## (010)-oriented monoclinic Au4 Hf1 Sc1 surface in C2/m, 3.5 Å thick layer
r²SCAN+SOC results
remark: doubtful: it includes the strain energy of another functional's geometry
surface energy: 1.67 J/m2

## (100)-oriented tetragonal B1 P1 Se4 surface in I-4, 11.2 Å thick layer
WC results
remark: doubtful: it includes the strain energy of another functional's geometry
surface energy: 0.38 J/m2

## (010)-oriented monoclinic Ag1 In1 Se3 Zn1 surface in Cm, 6.2 Å thick layer
r²SCAN+D3(BJ)-ATM results
remark: doubtful: it includes the strain energy of another functional's geometry
surface energy: 0.48 J/m2

## (311)-oriented cubic Au3 Cu1 surface in Pm-3m, 7.2 Å thick layer
SevenNet-0 (machine-learned potential) results
surface energy: 0.89 J/m2

## Ta3W2Mo2 in P-1, (010) surface, 11.9 Å film
TM results
remark: doubtful: it includes the strain energy of another functional's geometry
surface energy: 3.69 J/m2

## ReGaSi in P4/nmm, (110) surface, 4.5 Å film
HSE06 results
remark: doubtful: it includes the strain energy of another functional's geometry
surface energy: 2.39 J/m2

## (11-20)-oriented trigonal Ag1 Cu2 In2 Ni1 surface in P3m1, 6.6 Å thick layer
r2SCAN results
remark: doubtful: the cell's symmetry or starting geometry may have kept it from a lower structure
surface energy: 1.03 J/m2

## (100)-oriented tetragonal Nb1 Pd1 Ta1 surface in P4/nmm, 4.9 Å thick layer
r2SCAN results
surface energy: 2.61 J/m2

## (11-20)-oriented rhombohedral Ag1 Au1 La1 Pd1 surface in R3m, 4.6 Å thick layer
PBEsol results
surface energy: 1.09 J/m2

## (100)-oriented tetragonal Ba2 Bi2 Sn1 surface in P4/mbm, 12.6 Å thick layer
PBEsol results
remark: doubtful: the reference from which the result counts may be unsound
surface energy: 0.46 J/m2

## (100)-oriented orthorhombic Ge2 Ni1 Sr1 surface in Cmmm, 10.3 Å thick layer
r2SCAN results
surface energy: 0.90 J/m2

## (110)-oriented tetragonal Ag1 In1 La4 surface in P4/mmm, 5.5 Å thick layer
HSEsol results
remark: doubtful: it includes the strain energy of another functional's geometry
surface energy: 0.74 J/m2

## (100)-oriented tetragonal Al1 Cr1 surface in P4/nmm, 11.9 Å thick layer
PET-OMat-S (machine-learned potential) results
surface energy: 2.37 J/m2

## CaPtAl in Pnma, (100) surface, 7.1 Å film
WC results
remark: doubtful: it includes the strain energy of another functional's geometry
surface energy: 1.46 J/m2

## (010)-oriented monoclinic H1 K1 O1 surface in P21/c, 3.9 Å thick layer
HSE06 results
surface energy: 0.17 J/m2

## (100)-oriented orthorhombic Au3 Bi2 Sb1 surface in Cmcm, 20.4 Å thick layer
BEEF-vdW results
remark: doubtful: it includes the strain energy of another functional's geometry
surface energy: 0.53 J/m2

## (010)-oriented monoclinic Be1 Cd2 Mg1 Te4 surface in Cm, 6.6 Å thick layer
HSE06 results
surface energy: 0.27 J/m2

## (10-10)-oriented trigonal Co1 Ga6 Ni2 surface in P-3m1, 10.4 Å thick layer
MACE-MPA-0 (machine-learned potential) results
surface energy: 1.20 J/m2

## (100)-oriented tetragonal Cu1 O6 Os1 Sr2 surface in I4/m, 5.3 Å thick layer
HSE06 results
remark: doubtful: it includes the strain energy of another functional's geometry
surface energy: 0.69 J/m2

## (100)-oriented orthorhombic Ni1 O3 Tl1 surface in Pnma, 5.3 Å thick layer
r2SCAN results
surface energy: 1.04 J/m2

## (100)-oriented tetragonal Ag1 La1 Ni1 Si2 surface in P4/nmm, 4.2 Å thick layer
vdW-DF3-opt1 results
remark: doubtful: it includes the strain energy of another functional's geometry
surface energy: 1.51 J/m2

## (010)-oriented monoclinic C3 Cr2 Y2 surface in C2/m, 8.4 Å thick layer
rMS-RPBEl results
remark: doubtful: it includes the strain energy of another functional's geometry
surface energy: 1.94 J/m2

## V11Ir in Immm, (001) surface, 18.7 Å film
r²SCAN+SOC results
remark: doubtful: it includes the strain energy of another functional's geometry
surface energy: 2.94 J/m2

## (110)-oriented tetragonal Hf1 N2 V2 W1 surface in P4mm, 8.7 Å thick layer
MACE-MPA-0 (machine-learned potential) results
surface energy: 1.77 J/m2